r²SCAN gives Ga2Tc2LaC (P4/mmm) a crystallographic density Dx of 8.21 g/cm3 and a total density of states (TDOS) at EF of 0.519 per eV per atom.
a thermal average over PBEsol's bands (fitted to HSE06's) gives Li3BiZn2O6 (C2/m) an n-type conductivity effective mass from HSE06 bands of 0.508 m₀.
GGA-PBEsol gives Cd4Pd2MgCa3 (P4/mbm) a total magnetic moment per atom of 0.00 μ_B/atom.
G0W0 from r²SCAN gives WSBr4 (I4) (start: r²SCAN) a min. Eg^dir (G0W0, r2SCAN start) of 2.91 eV and a ΔEg (direct minus fundamental, G0W0 from r²SCAN) of 0.09 eV.
r²SCAN predicts that Ir4GdB4 (P42/n) (remark: the magnetic order is undecided) has a total magnetic moment per atom of 0.00 μ_B/atom.
r²SCAN+D4 predicts that Ho3O4Cl (R-3m) (remark: 4f moments left out) has a total magnetic moment per atom of 0.00 μ_B/atom.
r²SCAN gives Be2Cu2Zr (I4/mmm) a total magnetic moment per atom of 0.00 μ_B/atom.
r²SCAN predicts that RuHfSi (P-62m) has a total magnetic moment per atom of 0.00 μ_B/atom.